compound, symmetry, functional, density [g/cm³], decomposition energy ΔEd (compound minus competing phases) [meV/atom], density of states at the Fermi level [per eV per atom]
Fe₂OsO₆, Pbcn, r2SCAN+U, 7.05, 10, 0.19